* Ta₂WS₆, freestanding sheet: DFT (PBE) (remark: doubtful: it includes the strain energy of another functional's geometry) mixing enthalpy ΔH_mix with respect to WS₂ and TaS₂ in the same 2D structure 14.46 meV per atom